First-principles data

Crystal; Case; Method; Remark; Attractive interaction energy with a neighbouring Ni vacancy (negative if repulsive) [eV]; Migration barrier into a neighboring Ni vacancy [eV]
Mo_Ni in a-Ni60Nb40; site average; RPBE on r2SCAN geometries; "not checked against measurements; a learned potential made the glass; only 1 site gave a value; sites were chosen for an easy hop of the host's atom"; -0.01; 0.07
Cu_Ni in a-Zr61Ni39; site average; r²SCAN; "not checked against measurements; a learned potential made the glass; only 2 sites gave a value; sites were chosen for an easy hop of the host's atom"; -0.10; 0.15
Cu on Ni's site in amorphous Ni60Nb40; mean over sites; RPBE on r2SCAN geometries; "not checked against measurements; a learned potential made the glass; only 2 sites gave a value; sites were chosen for an easy hop of the host's atom"; 0.05; 0.14
Ru_Ni in a-Ni50Zr50; site average; PBEsol on r2SCAN geometries; "not checked against measurements; a learned potential made the glass; only 1 site gave a value; sites were chosen for an easy hop of the host's atom"; -0.08; 0.56
Ir on Ni's site in amorphous Ni50Ta50; mean over sites; r²SCAN; "not checked against measurements; a learned potential made the glass; only 2 sites gave a value; sites were chosen for an easy hop of the host's atom"; 0.31; 1.80